Task: estimate the WC+SOC result for β-PbF₂ ((001) biaxial strain, ε = -2.4%).
Answer: electron effective mass m* 0.75 m0